Q: What does r²SCAN+rVV10 give for wurtzite CaO with 1 Be for Ca in 16 formula units (stress-free) (remark: not checked against measurements; the wurtzite cell's phonons weren't tested)?
A: The energy relative to the rock-salt phase is 219.3 meV per formula unit.

Q: What does LDA give for wurtzite MgO with 2 Zn for Mg in 16 formula units (one quasi-random cell, stress-free) (remark: not checked against measurements; the wurtzite cell's phonons weren't tested)?
A: The energy relative to the rock-salt phase is 134.6 meV per formula unit.